DFT results

ZnCdTe₂(112̄0) [#156], 6.6-Å-thick slab by DFT (PBEsol) => surface energy per unit area 0.26 J/m2
1T-titanium(IV) selenide, neutral Cu interstitial (Cuᵢ), calculated in a cell of 27 atoms by DFT (LDA) (remark: doubtful) => electronic density of states near the Fermi level (within about 0.4 eV) 0.375 states/eV per atom
Na4RuPtSb4 [P-1], neutral Sb vacancy, 30-atom cell by DFT (PBE) => electronic density of states near the Fermi level (within about 0.4 eV) 0.512 states/eV per atom
wurtzite MgSe [P63mc], (11-20) surface, 8.4 Å film by HSE06@PBE => ionization energy 6.91 eV
NiCoGeSi(110) [#25], 6.8-Å-thick slab by SevenNet-0 (machine-learned potential) => surface energy per unit area 0.75 J/m2
Ta₂LiKO₆ [#5] by hybrid DFT (HSE06) => calculated band gap 5.91 eV
GeSiN₂O [#8], neutral N vacancy (VN) (next to 2 Ge and 1 Si), calculated in a cell of 30 atoms by DFT (PBEsol) => calculated widest gap in the density of states around E_F 1.351 eV, calculated energy separation between the highest filled and lowest empty states 0.266 eV
Al₃Ga₃N₅As [#8] by DFT (PBE) => electronic density of states near the Fermi level (within about 0.4 eV) 0.047 states/eV per atom
chalcopyrite CdSnP2 [I-42d] by RPBE => calculated band gap 0.24 eV; vs lab value: band gap 1.23 eV (77 K, direct, A transition, photoluminescence)
palladium, thin film exposing the (110) face, approx. thickness 8 Å, Ag instead of the outermost Pd by DFT (PBE) => work function Φ 4.48 eV
ScLi₆Na(101̄0) [#166], 5.8-Å-thick slab by RPBE => electronic density of states near the Fermi level (within about 0.2 eV) 0.863 states/eV per atom
ZrHf₂CN₂ [#164] by r2SCAN+rVV10 (remark: doubtful: it includes the strain energy of another functional's geometry) => heat of formation -1.82 eV per atom
MnVO3 [R3c] by DFT (r2SCAN) => atomic volume 10.2 Å3/atom
NaK₂Cl₃(110) [#139], 12.4-Å-thick slab by HSE06@PBE => CBM depth below vacuum 1.20 eV
Ga₆PN₅ [#157] by DFT (PBE) => electron effective mass 0.14 m₀
AlScInLuO₆ [#146] by hybrid DFT (HSE06) => calculated widest gap in the density of states around E_F 5.288 eV, calculated energy separation between the highest filled and lowest empty states 5.288 eV
Li₂PNO₆ [#155] by MACE-MPA-0 (machine-learned potential) => C44 3.78 GPa
GeSc₂SeTe₃(010) [#44], 8.8-Å-thick slab by PET-OMat-S (machine-learned potential) => surface energy per unit area 0.26 J/m2
sodium iron arsenide(100) [#129], 5.8-Å-thick slab by DFT (PBEsol) (remark: doubtful) => electronic density of states near the Fermi level (within about 0.2 eV) 1.212 states/eV per atom
Ga₃AlInN₅ [#10] by MACE-MPA-0+D3(BJ) (machine-learned potential) => polycrystalline shear wave velocity 4.049 km/s, elastic-constant Debye temperature T_D 626.0 K
TaRu3 [Pm-3m] by DFT (PBEsol) => heat of formation -0.17 eV per atom
wolfram [#229], neutral monovacancy (VW), 32-atom cell, chemical potentials of the pure elements by DFT (PBE) (remark: doubtful: it includes the strain energy of another functional's geometry) => ΔE_f 3.29 eV; vs lab value: W (Im-3m): vacancy formation energy 4 eV (positron annihilation)
FeCo(010) [#11], 4.0-Å-thick slab by DFT (PBEsol) (remark: doubtful: it includes the strain energy of another functional's geometry) => surface energy per unit area 2.86 J/m2
titanium(II) selenide(100) [#62], 12.8-Å-thick slab by DFT (PBEsol) => mean NN distance 2.537 Å, film thickness t from the outermost nuclear positions 12.49 Å, minimum atomic pair distance r_min 2.500 Å
dhcp cobalt metal(0001), 4.0-Å-thick slab by DFT (LDA) => electronic density of states near the Fermi level (within about 0.2 eV) 0.806 states/eV per atom, degree of spin polarisation around E_F -51.21 %, maximum local spin moment 1.680 Bohr magnetons
BN [F-43m], (110) surface, 10.3 Å film by non-SCC DFTB+LJ (tight binding) => surface energy per unit area 1.73 J/m2
Cs₄F₂ICl [#83] by HSEsol => calculated widest gap in the density of states around E_F 4.208 eV, calculated energy separation between the highest filled and lowest empty states 4.208 eV
TaTiC₂ [#166], neutral N interstitial (Nᵢ), calculated in a cell of 28 atoms by DFT (PBEsol) => largest displacement of a host atom 0.193 Å
Al₅Zn₂ [#12], neutral Zn self-interstitial (Znᵢ), 35-atom host supercell, Zn-rich regime by rSCAN (remark: doubtful: it includes the strain energy of another functional's geometry) => ΔE_f 1.20 eV
Zn₃Hg₅CdMg₃S₁₂ [#157], neutral Hg vacancy (VHg) (site 2 of 3), calculated in a cell of 24 atoms by DFT (PBEsol) => average outward displacement of the defect's nearest neighbors -0.178 Å, largest displacement of a host atom 0.256 Å
Al2Cu [P-3m1], (11-20) surface, 7.1 Å film by DFT (r2SCAN) => surface energy per unit area 1.20 J/m2
matlockite (PbFCl), (100) surface, 8.0-Å-thick slab by DFT (PBE) => CBM depth below vacuum 3.08 eV